DFT results

rVV10 run on C10H10Cl2HgN6O2 in P-1 (remark: doubtful) finished: electron effective mass = 4.64 electron masses